First-principles data

With r²SCAN, we obtain for a Ga atom (bonded to 4 O at 1.82 to 1.89 Å) in InGaZnO<sub>4</sub> (amorphous, low density, 5.24 g/cm³) (quenched structure 8, no defects) (remark: such values missed their lab check; a learned potential made the glass) a ⁷¹Ga quadrupolar coupling constant C_Q of 11.2 MHz and an EFG asymmetry parameter η of 0.87.